Cr2V3W6 (110) (space group C2/m, no. 12), 4.2 Å film / DFT-PBEsol / DOS within ~0.2 eV of E_F: 1.248 states/eV per atom
AlNNiO (101) (space group P4/nmm, no. 129), 15.6 Å film / DFT-r2SCAN / DOS within ~0.2 eV of E_F: 0.257 states/eV per atom
CuSb2U (101) (space group P4/nmm, no. 129), 11.7 Å film / N12 / DOS within ~0.2 eV of E_F: 1.302 states/eV per atom / spin polarization near E_F: 72.86 % / largest single-site spin moment (m_max): 2.484 Bohr magnetons
Ga2MgTi2 (101) (space group P4/mbm, no. 127), 9.2 Å film / DFT-PBEsol / DOS within ~0.2 eV of E_F: 0.860 states/eV per atom
AuBaBiPtSb (space group P2_1/m, no. 11) / v2-sregTM / DOS within ~0.2 eV of E_F: 0.357 states/eV per atom
Co4Fe (space group R-3m, no. 166) / optB88-vdW / DOS within ~0.2 eV of E_F: 1.149 states/eV per atom / spin polarization near E_F: -74.24 % / largest single-site spin moment (m_max): 2.595 Bohr magnetons
AlNi5 (10-10) (space group P-62m, no. 189), 7.4 Å film / DFT-PBEsol / DOS within ~0.2 eV of E_F: 1.526 states/eV per atom / spin polarization near E_F: -59.57 % / largest single-site spin moment (m_max): 0.417 Bohr magnetons
Ga2PdPtZr2 (11-20) (space group P-6m2, no. 187), 11.2 Å film / DFT-r2SCAN / DOS within ~0.2 eV of E_F: 0.671 states/eV per atom
TiMo3 (space group Cmmm), (010) surface, 11.2 Å film / BEEF-vdW / DOS within ~0.2 eV of E_F: 1.070 states/eV per atom
L21 InNi2U (110), 9.0 Å film / DFT (LDA) / DOS within ~0.2 eV of E_F: 1.946 states/eV per atom / spin polarization near E_F: 53.90 % / largest single-site spin moment (m_max): 1.768 Bohr magnetons
MoRu6, (001) film, about 12 Å thick ({210} on the underlying cubic axes), with Ni for the outermost Ru / DFT-r2SCAN / DOS within ~0.2 eV of E_F: 1.017 states/eV per atom
ZrCoSi (space group P21/m), (010) surface, 5.7 Å film / DFT (LDA) / DOS within ~0.2 eV of E_F: 0.906 states/eV per atom
Co3Ni2Pt, (100) surface slab, about 11 Å thick (on the ordered crystal's own axes), with Pd for the outermost Ni / BEEF-vdW / DOS within ~0.2 eV of E_F: 1.073 states/eV per atom / spin polarization near E_F: -70.11 % / largest single-site spin moment (m_max): 1.896 Bohr magnetons
Rh5Sn (space group C2/m), (010) surface, 3.9 Å film / DFT-r2SCAN / DOS within ~0.2 eV of E_F: 1.879 states/eV per atom
Pd2V (100) (space group Immm, no. 71), 9.4 Å film / DFT-PBEsol / DOS within ~0.2 eV of E_F: 1.169 states/eV per atom
Fe (space group R-3m), (0001) surface, 3.9 Å film / DFT-r2SCAN / DOS within ~0.2 eV of E_F: 1.926 states/eV per atom
AuPdSi2Sr (100) (space group I-4m2, no. 119), 8.7 Å film / r2SCAN+rVV10 / DOS within ~0.2 eV of E_F: 0.545 states/eV per atom
Ti4FeNi (space group P4/mmm), (101) surface, 11.3 Å film / DFT-r2SCAN / DOS within ~0.2 eV of E_F: 0.961 states/eV per atom
Ag3Ti4 (space group I4/mmm, no. 139) / BEEF-vdW / DOS within ~0.2 eV of E_F: 0.673 states/eV per atom
In3GaTe4 (space group R-3m), (11-20) surface, 10.7 Å film / DFT-HSE06 / DOS within ~0.2 eV of E_F: 0.114 states/eV per atom
Pd2NiAu (space group P4/mmm), (110) surface, 3.9 Å film / r2SCAN+rVV10 (remark: doubtful: the run may have ended in a false, metastable or unconverged electronic or spin state) / DOS within ~0.2 eV of E_F: 0.987 states/eV per atom / spin polarization near E_F: -66.26 % / largest single-site spin moment (m_max): 1.180 Bohr magnetons
BaAg2Al (space group R-3m), (10-10) surface, 7.9 Å film / HISS+SOC / DOS within ~0.2 eV of E_F: 0.497 states/eV per atom
AlSi2Zr2, (100) surface slab, about 8 Å thick (on the ordered crystal's own axes), with In for the outermost Al / DFT-r2SCAN / DOS within ~0.2 eV of E_F: 0.573 states/eV per atom
C2SeSnTi4 (11-20) (space group P-6m2, no. 187), 8.0 Å film / DFT-HSE06 / DOS within ~0.2 eV of E_F: 0.334 states/eV per atom